BiCrO3 (C2/c) by r²SCAN+U => rms displacement of O along the a axis at 298 K 0.084 Å, rms displacement u_rms of O along [010] at T = 298 K 0.084 Å, square root of the c-axis mean-square displacement (MSD) of O at 298 K 0.086 Å
AlCrSbO6 (P42nm, no. 102) by r²SCAN+U => square root of the c-axis mean-square displacement (MSD) of Al at 298 K 0.054 Å, root-mean-square displacement of aluminum perpendicular to the c axis at 298 K 0.061 Å, square root of the c-axis mean-square displacement (MSD) of Cr at 298 K 0.047 Å, root-mean-square displacement of chromium perpendicular to the c axis at 298 K 0.054 Å, square root of the c-axis mean-square displacement (MSD) of Sb at 298 K 0.045 Å, root-mean-square displacement of antimony perpendicular to the c axis at 298 K 0.051 Å
ordered MgSe0.75S0.25 (Pmn21, no. 31) by r²SCAN+rVV10 => rms displacement of Mg along the a axis at 298 K 0.119 Å, rms displacement u_rms of Mg along [010] at T = 298 K 0.120 Å, square root of the c-axis mean-square displacement (MSD) of Mg at 298 K 0.127 Å, rms displacement of Se along the a axis at 298 K 0.112 Å, rms displacement u_rms of Se along [010] at T = 298 K 0.113 Å, square root of the c-axis mean-square displacement (MSD) of Se at 298 K 0.117 Å
Gd2MgIrO6 (P21/c) by DFT (r2SCAN) => rms displacement of Gd along the a axis at 298 K 0.072 Å, rms displacement u_rms of Gd along [010] at T = 298 K 0.064 Å, square root of the c-axis mean-square displacement (MSD) of Gd at 298 K 0.073 Å, rms displacement of Mg along the a axis at 298 K 0.071 Å, rms displacement u_rms of Mg along [010] at T = 298 K 0.068 Å, square root of the c-axis mean-square displacement (MSD) of Mg at 298 K 0.069 Å
FePt2O6 (P-31m, no. 162) by DFT (r2SCAN) => square root of the c-axis mean-square displacement (MSD) of Fe at 298 K 0.076 Å, root-mean-square displacement of iron perpendicular to the c axis at 298 K 0.074 Å, square root of the c-axis mean-square displacement (MSD) of Pt at 298 K 0.057 Å, root-mean-square displacement of platinum perpendicular to the c axis at 298 K 0.050 Å, square root of the c-axis mean-square displacement (MSD) of O at 298 K 0.076 Å, root-mean-square displacement of oxygen perpendicular to the c axis at 298 K 0.072 Å
Ba2CuO2Br (R-3m, no. 166) by r²SCAN+rVV10 => square root of the c-axis mean-square displacement (MSD) of Ba at 298 K 0.124 Å, root-mean-square displacement of barium perpendicular to the c axis at 298 K 0.106 Å, square root of the c-axis mean-square displacement (MSD) of Cu at 298 K 0.109 Å, root-mean-square displacement of copper perpendicular to the c axis at 298 K 0.126 Å, square root of the c-axis mean-square displacement (MSD) of O at 298 K 0.114 Å, root-mean-square displacement of oxygen perpendicular to the c axis at 298 K 0.127 Å
NaErGeO4 (Pnma, no. 62) by DFT (r2SCAN) => rms displacement of Na along the a axis at 298 K 0.119 Å, rms displacement u_rms of Na along [010] at T = 298 K 0.106 Å, square root of the c-axis mean-square displacement (MSD) of Na at 298 K 0.099 Å, rms displacement of Er along the a axis at 298 K 0.065 Å, rms displacement u_rms of Er along [010] at T = 298 K 0.069 Å, square root of the c-axis mean-square displacement (MSD) of Er at 298 K 0.069 Å
NiMnS4 (C2/m, no. 12) by r²SCAN+rVV10 => rms displacement of S along the a axis at 298 K 0.103 Å, rms displacement u_rms of S along [010] at T = 298 K 0.084 Å, square root of the c-axis mean-square displacement (MSD) of S at 298 K 0.087 Å
PdTiTeO6 (P-31c, no. 163) by DFT (r2SCAN) => square root of the c-axis mean-square displacement (MSD) of Pd at 298 K 0.069 Å, root-mean-square displacement of palladium perpendicular to the c axis at 298 K 0.069 Å, square root of the c-axis mean-square displacement (MSD) of Ti at 298 K 0.094 Å, root-mean-square displacement of titanium perpendicular to the c axis at 298 K 0.064 Å, square root of the c-axis mean-square displacement (MSD) of Te at 298 K 0.068 Å, root-mean-square displacement of tellurium perpendicular to the c axis at 298 K 0.058 Å
Al2SnO4 (Ama2, no. 40) by DFT (r2SCAN) => rms displacement of O along the a axis at 298 K 0.103 Å, rms displacement u_rms of O along [010] at T = 298 K 0.102 Å, square root of the c-axis mean-square displacement (MSD) of O at 298 K 0.090 Å
Li3Sr2TaN4 (Pnnm, no. 58) by DFT (r2SCAN) => rms displacement of Li along the a axis at 298 K 0.113 Å, rms displacement u_rms of Li along [010] at T = 298 K 0.110 Å, square root of the c-axis mean-square displacement (MSD) of Li at 298 K 0.115 Å, rms displacement of Sr along the a axis at 298 K 0.085 Å, rms displacement u_rms of Sr along [010] at T = 298 K 0.090 Å, square root of the c-axis mean-square displacement (MSD) of Sr at 298 K 0.102 Å
MnFeSe2 (P-4m2, no. 115) by r²SCAN+rVV10 => square root of the c-axis mean-square displacement (MSD) of Mn at 298 K 0.153 Å, root-mean-square displacement of manganese perpendicular to the c axis at 298 K 0.102 Å, square root of the c-axis mean-square displacement (MSD) of Fe at 298 K 0.151 Å, root-mean-square displacement of iron perpendicular to the c axis at 298 K 0.102 Å, square root of the c-axis mean-square displacement (MSD) of Se at 298 K 0.125 Å, root-mean-square displacement of selenium perpendicular to the c axis at 298 K 0.117 Å